With rev-vdW-DF2, we obtain for AlPSiS in P3m1 an elastic stiffness coefficient c<sub>13</sub> of 12.17 GPa, an elastic stiffness coefficient c<sub>33</sub> of 31.35 GPa, an elastic stiffness coefficient c<sub>44</sub> of 8.38 GPa and a Poisson's ratio (Voigt–Reuss–Hill average) of 0.244.
With HSE, we obtain for MgY<sub>2</sub>Cu in P4mm (cell parameters taken from MgY<sub>2</sub>Ag) (remark: doubtful: the cells may be in different spin or electronic states, so their differences needn't come from the stated change) an electronic density of states near the Fermi level (within about 0.2 eV) of 0.475 states/eV per atom.